{"compound": "Cu2SnCl6", "system": "neutral copper-site vacancy (V_Cu) in a sheet, 36-atom host supercell", "method": "HSE12s", "remark": "doubtful", "electron affinity χ [eV]": 6.14}
{"compound": "Ca2GeS4(001) surface", "space_group": "Fddd", "system": "11.3 Å thick film", "method": "DFT (LDA)", "electron affinity χ [eV]": 4.29}